Calculated properties

[vdW-DF-cx] La2OSe2 in Cmcm: hole mass (harmonic mean over directions) = 0.652 m_e